HSE06+D3 predicts that ε-indium monoselenide (+2.4% uniaxial strain along [0001], other dimensions held) has a mean NN distance of 2.642 Å, a minimum first-shell coordination distance d_min of Se of 2.642 Å and a distance from Se to its farthest first-shell neighbor of 2.642 Å.